Task: estimate the r2SCAN+rVV10 result for TiN(100) grown on ZnAl2O4(100).
Answer: shortest interatomic distance across the interface 1.83 Å and interface dipole -2.56 eV

Task: estimate the r2SCAN+rVV10 result for Ir(100) grown on LiI(100).
Answer: shortest interatomic distance across the interface 2.61 Å and interface dipole 2.39 eV

Task: estimate the r2SCAN+rVV10 result for NiMnSb(100) grown on VN(100).
Answer: shortest interatomic distance across the interface 1.82 Å and Φ(NiMnSb) − Φ(VN) 0.0235 eV

Q: What does r2SCAN+rVV10 give for Cu(110) grown on SrTa2O6(001)?
A: The shortest interatomic distance across the interface is 1.94 Å and the interface dipole is 1.10 eV.

Q: What does r2SCAN+rVV10 give for P4/mbm V3B2(100) on R-3 ZnSnF6(01-12)?
A: The shortest interatomic distance across the interface is 1.94 Å and the interface dipole is -2.31 eV.

Q: What does r2SCAN+rVV10 give for PrHg(110) grown on SrTiO3(110)?
A: The shortest interatomic distance across the interface is 2.40 Å and the interface dipole is -0.540 eV.

Q: What does r2SCAN+rVV10 give for Sm(0001) grown on YBO3(100)?
A: The shortest interatomic distance across the interface is 2.33 Å and the interface dipole is 1.20 eV.

Q: What does r2SCAN+rVV10 give for P63/mmc Ti3SiC2(0001) on Fm-3m MgO(100), fit 2?
A: The shortest interatomic distance across the interface is 2.09 Å and the interface dipole is 3.05 eV.

Q: What does r2SCAN+rVV10 give for Pm-3m HoHg(110) on I-42d CuAlTe2(110)?
A: The shortest interatomic distance across the interface is 2.59 Å and the interface dipole is -0.617 eV.

Task: estimate the r2SCAN+rVV10 result for Sb(01-15) grown on As2Se3(010).
Answer: shortest interatomic distance across the interface 3.14 Å and interface dipole -0.186 eV

Q: What does r2SCAN+rVV10 give for PrH2(111) grown on MgBr2(0001), fit 2?
A: The shortest interatomic distance across the interface is 2.93 Å and the interface dipole is 0.452 eV.

Task: estimate the r2SCAN+rVV10 result for TiSi(001) grown on KBr(110).
Answer: shortest interatomic distance across the interface 2.66 Å and interface dipole 1.64 eV

Q: What does r2SCAN+rVV10 give for Ca(110) grown on IrSb3(110)?
A: The shortest interatomic distance across the interface is 2.67 Å.

Q: What does r2SCAN+rVV10 give for A15 W(110) grown on Mg3Nb6O11(11-20)?
A: The shortest interatomic distance across the interface is 1.99 Å and the interface dipole is 0.849 eV.

Q: What does r2SCAN+rVV10 give for Fe2B(001) grown on Cu2ZnGeS4(001)?
A: The shortest interatomic distance across the interface is 1.91 Å and the interface dipole is 0.580 eV.

Q: What does r2SCAN+rVV10 give for MoSi2(110) grown on Pr2O2S(0001), fit 4?
A: The shortest interatomic distance across the interface is 1.74 Å and the interface dipole is 1.27 eV.

Q: What does r2SCAN+rVV10 give for W2C(101) grown on SrSi6N8(110), fit 2?
A: The shortest interatomic distance across the interface is 1.83 Å.

Q: What does r2SCAN+rVV10 give for Ti2N(110) grown on La2SiO5(100)?
A: The shortest interatomic distance across the interface is 2.01 Å and the interface dipole is 2.45 eV.

Task: estimate the r2SCAN+rVV10 result for P-4m2 HgCdTe2(001) [zincblende (100)] on Fd-3m Si(111), fit 3.
Answer: shortest interatomic distance across the interface 2.50 Å

Task: estimate the r2SCAN+rVV10 result for PdCu3(111) grown on YOF(0001).
Answer: shortest interatomic distance across the interface 2.36 Å and interface dipole 0.713 eV

Q: What does r2SCAN+rVV10 give for Fe2B(001) grown on Sr4As2O(001)?
A: The shortest interatomic distance across the interface is 2.29 Å and the interface dipole is 3.16 eV.

Q: What does r2SCAN+rVV10 give for Hf(0001) grown on InP(111)B?
A: The shortest interatomic distance across the interface is 2.57 Å and the interface dipole is -0.578 eV.

Q: What does r2SCAN+rVV10 give for I4/mmm Sr2ZnN2(001) on Fd-3m Si(100)?
A: The shortest interatomic distance across the interface is 1.73 Å and the interface dipole is -3.57 eV.

Task: estimate the r2SCAN+rVV10 result for YH2(111) grown on MoSe2(0001), fit 2.
Answer: shortest interatomic distance across the interface 2.73 Å and interface dipole -1.59 eV